Computed values

Task: estimate the r2SCAN result for RhThSi3 (I4mm).
Answer: N(E) within ~0.4 eV of EF 0.338 states/eV per atom

Q: What does PBE give for a V_N[0] center (4-fold site) in RuCaN2 (R3m) (cell size N_atoms = 28)?
A: The N(E) within ~0.4 eV of EF is 0.595 states/eV per atom.

Task: estimate the AM05 result for a V_Ti[0] center in a sheet of TiSTe (with +3% equibiaxial in-plane strain applied to a 36-atom cell) (remark: doubtful).
Answer: N(E) within ~0.4 eV of EF 0.300 states/eV per atom

Q: What does PBE give for a W_Ru[0] center (site 2 of 2) in Ru6MoW (P-6m2) (cell size N_atoms = 24)?
A: The N(E) within ~0.4 eV of EF is 0.916 states/eV per atom.

Q: What does r2SCAN+rVV10 give for a Ti_Mo center in MoNbN2 (P-6m2) (site fraction 1/9)?
A: The N(E) within ~0.4 eV of EF is 0.414 states/eV per atom.

Task: estimate the r2SCAN result for a neutral W-on-V antisite in VW2N3 (P-6m2) (24-atom cell).
Answer: N(E) within ~0.4 eV of EF 0.466 states/eV per atom

Task: estimate the r2SCAN result for a V_N[0] center (site 3 of 4) in Al3In3N4As2 (P3m1) (cell size N_atoms = 36).
Answer: N(E) within ~0.4 eV of EF 0.117 states/eV per atom

Q: What does PBE give for HfC (I4/mmm) (biaxially strained by +1% in the (001) plane)?
A: The N(E) within ~0.4 eV of EF is 0.148 states/eV per atom.

Q: What does PBEsol give for Al3Ga3N5P (P3m1)?
A: The N(E) within ~0.4 eV of EF is 0.068 states/eV per atom.

Task: estimate the PBEsol result for a V_Ti[0] center in Al6NbTi (Cmmm) (cell size N_atoms = 32).
Answer: N(E) within ~0.4 eV of EF 0.324 states/eV per atom

Q: What does RPBE give for Mn substituting for Co (6-fold site) in Co3S4 (Fd-3m) (16.7% Mn) (remark: doubtful)?
A: The N(E) within ~0.4 eV of EF is 0.654 states/eV per atom, the spin polarization near the Fermi level is 2.94 %, the net spin magnetisation per cell is 2.013 Bohr magnetons and the max. atomic spin moment ms is 2.838 Bohr magnetons.

Task: estimate the PBEsol result for HfB2 (P-3m1).
Answer: N(E) within ~0.4 eV of EF 0.082 states/eV per atom